First-principles data

formula  symmetry  case  theory  energy relative to the unstrained structure [meV atom⁻¹]  ⟨σ∥⟩ (tension positive) [GPa]
ZrTiPt2Si2  P-4m2  -1.6% biaxial strain in the (100) plane  MS1  8.934  -5.109